Computed values

crystal  symmetry  case  method  result
triclinic Sc31AgSe32S16  No. 2  -  r²SCANh  calculated smallest direct band-gap energy Eg,dir 0.93 eV; calculated Eg^SOC 0.79 eV; ρ 4.05 g/cm^3; energy above the lowest-energy combination of other phases 23 meV/atom
hexagonal ordered CaSe0.5S0.5  No. 194  -  hybrid DFT (HSE06)  calculated Eg 3.05 eV
LiMg2Ni  Fm-3m  (110) surface, no spin  DFT (r2SCAN)  surface energy γ 1.04 J m⁻²
tetragonal ThZn4Lu2O4S5  No. 119  -  DFT (r2SCAN)  net spin moment 0.00 μB/atom
triclinic ReW2VZr2O16  No. 1  -  G₀W₀@r²SCAN (with r²SCAN's spin-orbit coupling added)  calculated lowest direct energy gap at the G0W0 level including spin–orbit interaction 4.06 eV; calculated energy of the minimum direct gap above Eg in G₀W₀ with SO coupling 0.03 eV
trigonal lithium hexafluorostannate (Li2SnF6)  No. 162  (10-10) face, against: Si  r²SCAN+rVV10  ionisation potential from a semi-local functional 9.38 eV; electron affinity (semilocal DFT) 3.08 eV
cubic In4Ag27P  No. 221  -  DFT (r2SCAN)  volume per atom 17.8 A^3/atom
orthorhombic CoMnSc(1 0 3) surface  No. 74  -  DFT (r2SCAN)  electron work function 3.62 eV